- Ag5RhCo6Al4 (Fmm2): HSEsol calculated bandgap 0.00 eV